Within DFT (PBEsol), BiFeS3 in R3m, no. 160 is found to have a volume of 19.8 Å^3/atom.